We ran DFT (r2SCAN) on RbInO (C2/m) and found that its density ρ is 4.74 g cm⁻³ and its signed distance to the hull of all other phases (positive above) is 5 meV atom⁻¹. When Sr4GeN4 (No. 15) is calculated with DFT (r2SCAN), the density ρ is 4.86 g cm⁻³, the signed distance to the hull of all other phases (positive above) is 24 meV atom⁻¹ and the cohesive energy of the solid is 4.11 eV/atom. When Sc3As2S (No. 12) is calculated with r2SCAN+rVV10, the density ρ is 4.52 g cm⁻³, the signed distance to the hull of all other phases (positive above) is -3 meV atom⁻¹, the cohesive energy of the solid is 5.46 eV/atom and the DOS at EF is 0.28 per eV per atom. We ran vdW-DF-cx on Rh5Cu (P-3m1) and found that its density ρ is 12.01 g cm⁻³, its signed distance to the hull of all other phases (positive above) is 26 meV atom⁻¹ and its DOS at EF is 1.18 per eV per atom. When HgGa4As4Se (No. 44) is calculated with r2SCAN+rVV10, the density ρ is 6.04 g cm⁻³, the signed distance to the hull of all other phases (positive above) is 16 meV atom⁻¹ and the cohesive energy of the solid is 3.18 eV/atom. We ran r2SCAN+rVV10 on BaYAgTe3 (No. 63) and found that its density ρ is 6.19 g cm⁻³, its signed distance to the hull of all other phases (positive above) is -32 meV atom⁻¹ and its cohesive energy of the solid is 4.37 eV/atom. When BiMg2O2(PO4) (No. 62) is calculated with DFT (r2SCAN), the density ρ is 5.20 g cm⁻³, the signed distance to the hull of all other phases (positive above) is -6 meV atom⁻¹ and the cohesive energy of the solid is 5.11 eV/atom. We ran DFT (r2SCAN) on Fe2NiB (No. 82) and found that its density ρ is 7.79 g cm⁻³, its signed distance to the hull of all other phases (positive above) is 61 meV atom⁻¹, its cohesive energy of the solid is 5.20 eV/atom and its DOS at EF is 0.60 per eV per atom.